Computed values

compound & space group & system & method & remark & result \\
\hline
rhombohedral Co$_5$Pt$_2$Pd & R3m, #160 & no spin & optPBE-vdW & - & electronic density of states near the Fermi level (within about 0.4 eV) 2.238 states/eV per atom \\
Ga2Al5N4Bi3 & R3m & - & PBEsol & - & electronic density of states near the Fermi level (within about 0.4 eV) 0.228 states/eV per atom \\
Cu4Rh2NiAl7 & C2/m & on the lattice of Ru4Rh2NiAl7 & r²SCAN & - & electronic density of states near the Fermi level (within about 0.4 eV) 0.280 states/eV per atom \\
tetragonal Ag$_3$AuIn$_8$ & I4$_1$22, #98 & - & HSE06 & doubtful & electronic density of states near the Fermi level (within about 0.4 eV) 0.313 states/eV per atom \\
tetragonal CoNiAgAl$_3$ & I4/mmm, #139 & I4/mmm order with 80% unlike pairs & PBEsol+SOC & - & electronic density of states near the Fermi level (within about 0.4 eV) 0.491 states/eV per atom \\
orthorhombic Cr$_2$O & Pbcn, #60 & - & PBEsol & - & electronic density of states near the Fermi level (within about 0.4 eV) 1.053 states/eV per atom; VRH shear modulus G 122.8 GPa; Hill-averaged Young's modulus 321.3 GPa; isotropic Poisson ratio (VRH) 0.309; isotropic aggregate V$_P$ 7.937 km/s; polycrystalline shear wave velocity 4.175 km/s \\
tetragonal Ba$_2$CoOsO$_6$ & P4/mmm, #123 & P4/mmm order with 67% unlike pairs & WC & - & electronic density of states near the Fermi level (within about 0.4 eV) 0.625 states/eV per atom; electron spin polarization in an energy window around E$_F$ -9.41 %; maximum local spin moment 2.433 μ_B \\
Hf2TaVCr8 & P-4m2 & - & LDA & - & electronic density of states near the Fermi level (within about 0.4 eV) 0.818 states/eV per atom \\